Relaxed structures from a DFT study of Co (P63/mmc); in hydrostatic tension

They can include metastable forms, forms that only their symmetry keeps from distorting, and reference structures, such as a clean host or a free molecule. Many lattices were held, and may come from another functional.

The crystal (Co, net moment 3.2 μB), relaxed in PBEsol with its hydrostatic tensile strain held at 0.8%:
{"group": "P6_3/mmc", "cell": {"a": 2.477, "c": 4.001}, "sites": [["Co", "2c", "1/3", "2/3", 0.25]]}

The crystal (Co, net moment 3.2 μB), relaxed in PBEsol with its hydrostatic tensile strain held at 2%:
{"group": "P6_3/mmc", "cell": {"a": 2.506, "c": 4.049}, "sites": [["Co", "2c", "1/3", "2/3", 0.25]]}

The crystal (Co, net moment 3.3 μB), relaxed in PBEsol with its hydrostatic tensile strain held at 4%:
{"group": "P6_3/mmc", "cell": {"a": 2.555, "c": 4.131}, "sites": [["Co", "2c", "1/3", "2/3", 0.25]]}

The crystal (Co, net moment 3.4 μB), relaxed in PBEsol with its hydrostatic tensile strain held at 6%:
{"group": "P6_3/mmc", "cell": {"a": 2.603, "c": 4.213}, "sites": [["Co", "2c", "1/3", "2/3", 0.25]]}

The crystal (Co, net moment 3.5 μB), relaxed in PBEsol with its hydrostatic tensile strain held at 8%:
{"group": "P6_3/mmc", "cell": {"a": 2.652, "c": 4.294}, "sites": [["Co", "2c", "1/3", "2/3", 0.25]]}

The crystal (Co, net moment 3.5 μB), relaxed in PBEsol with its hydrostatic tensile strain held at 10%:
{"group": "P6_3/mmc", "cell": {"a": 2.7, "c": 4.375}, "sites": [["Co", "2c", "1/3", "2/3", 0.25]]}

The crystal (Co, net moment 3.6 μB), relaxed in PBEsol with its hydrostatic tensile strain held at 12%:
{"group": "P6_3/mmc", "cell": {"a": 2.748, "c": 4.459}, "sites": [["Co", "2c", "1/3", "2/3", 0.25]]}

The crystal (Co, net moment 3.8 μB), relaxed in PBEsol with its hydrostatic tensile strain held at 18%:
{"group": "P6_3/mmc", "cell": {"a": 2.891, "c": 4.712}, "sites": [["Co", "2c", "1/3", "2/3", 0.25]]}

The crystal (Co, net moment 3.8 μB), relaxed in PBEsol with its hydrostatic tensile strain held at 20%:
{"group": "P6_3/mmc", "cell": {"a": 2.937, "c": 4.799}, "sites": [["Co", "2c", "1/3", "2/3", 0.25]]}

The crystal (Co, net moment 3.7 μB), relaxed in PBEsol with its hydrostatic tensile strain held at 14%:
{"group": "P6_3/mmc", "cell": {"a": 2.796, "c": 4.542}, "sites": [["Co", "2c", "1/3", "2/3", 0.25]]}

The crystal (Co, net moment 3.8 μB), relaxed in PBEsol with its hydrostatic tensile strain held at 16%:
{"group": "P6_3/mmc", "cell": {"a": 2.843, "c": 4.629}, "sites": [["Co", "2c", "1/3", "2/3", 0.25]]}

The crystal (Co, net moment 3.5 μB), relaxed in r2SCAN with its hydrostatic tensile strain held at 0.8%:
{"group": "P6_3/mmc", "cell": {"a": 2.488, "c": 4.049}, "sites": [["Co", "2c", "1/3", "2/3", 0.25]]}

The crystal (Co, net moment 3.6 μB), relaxed in r2SCAN with its hydrostatic tensile strain held at 2%:
{"group": "P6_3/mmc", "cell": {"a": 2.516, "c": 4.104}, "sites": [["Co", "2c", "1/3", "2/3", 0.25]]}

The crystal (Co, net moment 3.7 μB), relaxed in r2SCAN with its hydrostatic tensile strain held at 4%:
{"group": "P6_3/mmc", "cell": {"a": 2.56, "c": 4.201}, "sites": [["Co", "2c", "1/3", "2/3", 0.25]]}

The crystal (Co, net moment 3.8 μB), relaxed in r2SCAN with its hydrostatic tensile strain held at 6%:
{"group": "P6_3/mmc", "cell": {"a": 2.604, "c": 4.298}, "sites": [["Co", "2c", "1/3", "2/3", 0.25]]}

The crystal (Co, net moment 3.9 μB), relaxed in r2SCAN with its hydrostatic tensile strain held at 8%:
{"group": "P6_3/mmc", "cell": {"a": 2.637, "c": 4.434}, "sites": [["Co", "2c", "1/3", "2/3", 0.25]]}

The crystal (Co, net moment 4.1 μB), relaxed in r2SCAN with its hydrostatic tensile strain held at 12%:
{"group": "P6_3/mmc", "cell": {"a": 2.66, "c": 4.838}, "sites": [["Co", "2c", "1/3", "2/3", 0.25]]}

The crystal (Co, net moment 4.2 μB), relaxed in r2SCAN with its hydrostatic tensile strain held at 14%:
{"group": "P6_3/mmc", "cell": {"a": 2.695, "c": 4.967}, "sites": [["Co", "2c", "1/3", "2/3", 0.25]]}

The crystal (Co, net moment 4.2 μB), relaxed in r2SCAN with its hydrostatic tensile strain held at 16%:
{"group": "P6_3/mmc", "cell": {"a": 2.725, "c": 5.111}, "sites": [["Co", "2c", "1/3", "2/3", 0.25]]}

The crystal (Co, net moment 4.3 μB), relaxed in r2SCAN with its hydrostatic tensile strain held at 18%:
{"group": "P6_3/mmc", "cell": {"a": 2.755, "c": 5.252}, "sites": [["Co", "2c", "1/3", "2/3", 0.25]]}

The crystal (Co, net moment 4 μB), relaxed in r2SCAN with its hydrostatic tensile strain held at 10%:
{"group": "P6_3/mmc", "cell": {"a": 2.648, "c": 4.638}, "sites": [["Co", "2c", "1/3", "2/3", 0.25]]}

The crystal (Co, net moment 3.3 μB), relaxed in RPBE with its hydrostatic tensile strain held at 0.8%:
{"group": "P6_3/mmc", "cell": {"a": 2.536, "c": 4.104}, "sites": [["Co", "2c", "1/3", "2/3", 0.25]]}

The crystal (Co, net moment 3.4 μB), relaxed in RPBE with its hydrostatic tensile strain held at 2%:
{"group": "P6_3/mmc", "cell": {"a": 2.566, "c": 4.155}, "sites": [["Co", "2c", "1/3", "2/3", 0.25]]}

The crystal (Co, net moment 3.5 μB), relaxed in RPBE with its hydrostatic tensile strain held at 4%:
{"group": "P6_3/mmc", "cell": {"a": 2.615, "c": 4.24}, "sites": [["Co", "2c", "1/3", "2/3", 0.25]]}

The crystal (Co, net moment 3.5 μB), relaxed in RPBE with its hydrostatic tensile strain held at 6%:
{"group": "P6_3/mmc", "cell": {"a": 2.665, "c": 4.324}, "sites": [["Co", "2c", "1/3", "2/3", 0.25]]}

The crystal (Co, net moment 3.6 μB), relaxed in RPBE with its hydrostatic tensile strain held at 8%:
{"group": "P6_3/mmc", "cell": {"a": 2.714, "c": 4.409}, "sites": [["Co", "2c", "1/3", "2/3", 0.25]]}

The crystal (Co, net moment 3.7 μB), relaxed in RPBE with its hydrostatic tensile strain held at 10%:
{"group": "P6_3/mmc", "cell": {"a": 2.762, "c": 4.497}, "sites": [["Co", "2c", "1/3", "2/3", 0.25]]}

The crystal (Co, net moment 3.7 μB), relaxed in RPBE with its hydrostatic tensile strain held at 12%:
{"group": "P6_3/mmc", "cell": {"a": 2.81, "c": 4.586}, "sites": [["Co", "2c", "1/3", "2/3", 0.25]]}

The crystal (Co, net moment 3.8 μB), relaxed in RPBE with its hydrostatic tensile strain held at 16%:
{"group": "P6_3/mmc", "cell": {"a": 2.903, "c": 4.775}, "sites": [["Co", "2c", "1/3", "2/3", 0.25]]}

The crystal (Co, net moment 3.9 μB), relaxed in RPBE with its hydrostatic tensile strain held at 18%:
{"group": "P6_3/mmc", "cell": {"a": 2.946, "c": 4.879}, "sites": [["Co", "2c", "1/3", "2/3", 0.25]]}

The crystal (Co, net moment 4 μB), relaxed in RPBE with its hydrostatic tensile strain held at 20%:
{"group": "P6_3/mmc", "cell": {"a": 2.86, "c": 5.402}, "sites": [["Co", "2c", "1/3", "2/3", 0.25]]}

The crystal (Co, net moment 3.8 μB), relaxed in RPBE with its hydrostatic tensile strain held at 14%:
{"group": "P6_3/mmc", "cell": {"a": 2.856, "c": 4.683}, "sites": [["Co", "2c", "1/3", "2/3", 0.25]]}
